## C11H9F3RuS in P-1
r2SCAN with spin–orbit coupling results
r2SCAN band gap with spin-orbit coupling: 3.94 eV

## tetragonal MgZr2TiN in P4/mmm, #123
DFT-r2SCAN results
number of 4d electrons per zirconium atom in filled states: 3.2
barycentre of the filled part of the Zr 4d band referenced to the Fermi energy: -1.72 eV
number of 3d electrons per titanium atom in filled states: 2.8
barycentre of the filled part of the Ti 3d band referenced to the Fermi energy: -1.59 eV
number of 2p electrons per nitrogen atom in filled states: 4.1
barycentre of the filled part of the N 2p band referenced to the Fermi energy: -4.88 eV

## AgPaV2O8 in P-3m1
DFT-r2SCAN results
E_f: -2.58 eV/atom

## monoclinic Ca2GaGeAs in P2_1/m, #11
r2SCAN+rVV10 results
barycentre of the filled part of the Ge 4p band referenced to the Fermi energy: -2.06 eV
number of 4s electrons per arsenic atom in filled states: 1.7
barycentre of the filled part of the As 4s band referenced to the Fermi energy: -10.71 eV
number of 4p electrons per arsenic atom in filled states: 4.6
barycentre of the filled part of the As 4p band referenced to the Fermi energy: -2.35 eV